Crystal  Symmetry  System  Method  Remark  Result
orthorhombic C₇BrF₄N  Pna2₁, No. 33  at 1 gigapascals  r2SCAN+D3(BJ)  -  hole mass (harmonic mean over directions) 2.922 m_e
MgZn5Se2Te4  P3m1  -  AM05  -  hole mass (harmonic mean over directions) 0.291 m_e
orthorhombic yttrium tantalate (YTaO₄)  Cmc2₁, No. 36  using the BiTaO₄ cell parameters  PBEsol  doubtful  hole mass (harmonic mean over directions) 3.018 m_e
orthorhombic AgCuC₄N₆  Amm2, No. 38  (001) biaxial strain, ε = +2%  r2SCAN  doubtful  hole mass (harmonic mean over directions) 5.073 m_e
monoclinic Bi₂PbTe₂Se₂  P2/m, No. 10  +3% axial strain along [100] at fixed cross-section  r2SCAN+rVV10  -  hole mass (harmonic mean over directions) 0.332 m_e; energy relative to the unstrained cell 5.981 meV/atom; uniaxial stress, positive in tension 1.981 GPa
α-zinc phosphide  P4₂/nmc, No. 137  uniaxial [001] strain of -1.2%  r2SCAN  -  hole mass (harmonic mean over directions) 0.249 m_e; energy relative to the unstrained cell 0.698 meV/atom; uniaxial stress, positive in tension -0.936 GPa
tetragonal NbGaSr₂O₆  I4/m, No. 87  -  WC  doubtful  hole mass (harmonic mean over directions) 1.440 m_e
triclinic C₁₆H₈N₂  P1̄, No. 2  -  LDA  -  hole mass (harmonic mean over directions) 2.906 m_e
orthorhombic GaY₃O₆  Cmc2₁, No. 36  uniaxial [100] strain of +2.4%  r2SCAN  doubtful  hole mass (harmonic mean over directions) 1.877 m_e
SnC2N2Se2  P-1  -  r2SCAN+rVV10  -  hole mass (harmonic mean over directions) 0.642 m_e
LaSc3O6  Imm2  -1% biaxial strain in the (010) plane  r2SCAN  -  hole mass (harmonic mean over directions) 1.107 m_e; energy relative to the unstrained cell 2.881 meV/atom; mean in-plane stress, positive in tension -3.448 GPa
monoclinic ordered Ge₀.₁₂₅Si₀.₈₇₅  Cm, No. 8  (010) biaxial strain, ε = -1.6%  LDA  doubtful: the gap is so narrow that the bands may be inverted  hole mass (harmonic mean over directions) 0.221 m_e